First-principles data

[r²SCAN] Ni4SiB (P4/nbm): shear modulus = 78 GPa, Young's modulus = 210 GPa
[r2SCAN with the gap of HSE06, with independent particles] tetragonal TiSrLi₂Se₄ (I-42m): film's extinction coefficient k at 532 nm = 0.00, film's refractive index n at 532 nm = 2.72